First-principles data

1. GaY(010) slab (Cmcm), Y-terminated, with Ga beneath: r²SCAN shift of the outer Y atoms toward the vacuum, relative to the slab midplane -0.11 angstrom
2. Ca2NI(0001) slab (P63/mmc), terminated by a half-occupied layer of I, with Ca beneath: r²SCAN shift of the outer I atoms toward the vacuum, relative to the slab midplane -0.12 angstrom
3. diopside (MgCaSi2O6), (010) surface plane, terminated by a half-occupied layer of O, with Ca beneath: r²SCAN shift of the outer O atoms toward the vacuum, relative to the slab midplane -0.01 angstrom
4. Y3Ni4B4C3 (I4/mmm), (101) surface, ending in half a plane of Y over Ni, B, C and Y: r²SCAN shift of the outer Y atoms toward the vacuum, relative to the slab midplane -0.21 angstrom
5. VInO4(110) slab (Cmcm), O-terminated, with V and 2 O beneath: r²SCAN shift of the outer O atoms toward the vacuum, relative to the slab midplane -0.18 angstrom
6. Pb3SI3Br(100) slab (P21/m), I-terminated, with I and Pb beneath: r²SCAN+rVV10 shift of the outer I atoms toward the vacuum, relative to the slab midplane 0.07 angstrom
7. α-Cu2BaS2(210) slab, S-terminated, with S and Ba beneath: r²SCAN shift of the outer S atoms toward the vacuum, relative to the slab midplane 0.12 angstrom
8. rock-salt MnO(210) slab, MnO-terminated, with MnO beneath: r²SCAN+U shift of the outer O atoms toward the vacuum, relative to the slab midplane -0.08 angstrom, shift of the outer Mn atoms toward the vacuum, relative to the slab midplane -0.11 angstrom
9. BaBi2O4 (C2/m), (201) surface, ending in Bi over O: r²SCAN+rVV10 shift of the outer Bi atoms toward the vacuum, relative to the slab midplane -0.01 angstrom
10. C4H14Br4N2Pb(112) slab (P-1), terminated by 2 Br, with H7Br beneath: r²SCAN+rVV10 shift of the outer Br atoms toward the vacuum, relative to the slab midplane -0.11 angstrom
11. MgSrAsF(101) slab (P4/nmm), Sr-terminated, with MgF beneath: r²SCAN shift of the outer Sr atoms toward the vacuum, relative to the slab midplane -0.35 angstrom
12. ZrBiO4(010) slab (P-1), terminated by a half-occupied layer of O, with a half-occupied layer of O and Bi beneath: r²SCAN shift of the outer O atoms toward the vacuum, relative to the slab midplane -1.83 angstrom